{"formula": "amorphous oxide with a metal composition of In:Ga:Zn = 2:1:1", "case": "O atom (bonded to 1 In, 1 Ga and 2 Zn; 3.00 Å from the defect) at an O vacancy (charge 0; the missing O was bonded to 1 Ga and 2 Zn; nearest metals Ga at 1.6 Å, Zn at 1.6 Å, Zn at 2.8 Å, Zn at 3.0 Å and Zn at 3.3 Å)", "xc": "HSE06 on r2SCAN geometries", "remark": "such values missed their lab check; a learned potential made the glass", "¹⁷O quadrupolar coupling constant C_Q [MHz]": 2.07}
{"formula": "amorphous In-Ga-Zn oxide (In:Ga:Zn = 5:1:6)", "case": "O atom (bonded to 2 In and 2 Zn; 3.50 Å from the defect) at an O vacancy (charge +2; the missing O was bonded to 2 In and 2 Zn; nearest metals Zn at 2.3 Å, In at 2.4 Å, Zn at 2.5 Å, In at 2.6 Å and Zn at 3.0 Å)", "xc": "LAK on r2SCAN geometries", "remark": "such values missed their lab check; a learned potential made the glass; the sign means little, as η is near 1", "¹⁷O quadrupolar coupling constant C_Q [MHz]": -2.69}
{"formula": "amorphous oxide with a metal composition of In:Ga:Zn = 2:2:1", "case": "O atom (bonded to 2 In and 2 Ga; to 1 In, 2 Ga and 1 Zn without the defect; 3.96 Å from the defect) at interstitial H (charge -1; as H on metal; nearest metals Zn at 1.6 Å, In at 2.3 Å, In at 2.6 Å, Ga at 3.4 Å and In at 3.6 Å)", "xc": "LAK on r2SCAN geometries", "remark": "such values missed their lab check; a learned potential made the glass; usually not the lowest form at this charge", "¹⁷O quadrupolar coupling constant C_Q [MHz]": 2.80}
{"formula": "low-density amorphous InGaZnO₄ (5.24 g/cm³)", "case": "O atom (bonded to 2 In and 1 Ga; 3.12 Å from the defect) at an O vacancy (charge +2; the missing O was bonded to 2 In and 1 Ga; nearest metals In at 2.4 Å, Ga at 2.5 Å, In at 2.6 Å, Ga at 3.2 Å and In at 3.4 Å)", "xc": "DFT-r2SCAN", "remark": "such values missed their lab check; a learned potential made the glass", "¹⁷O quadrupolar coupling constant C_Q [MHz]": 4.98, "η (EFG)": 0.77}